[DFT (r2SCAN)] amorphous phase of InGaZnO4 (3 K/ps quench), Zn atom (bonded to 4 O; 3.09 Å from the defect) at an O vacancy (charge +2; the missing O was bonded to 1 In and 2 Ga; nearest metals Ga at 2.4 Å, Zn at 2.7 Å, Ga at 2.7 Å, In at 2.8 Å and Zn at 2.8 Å) (remark: such values missed their lab check; a learned potential made the glass): ⁶⁷Zn quadrupole coupling C_Q (eQV_zz/h) = 33.5 MHz, electric field gradient asymmetry parameter = 0.81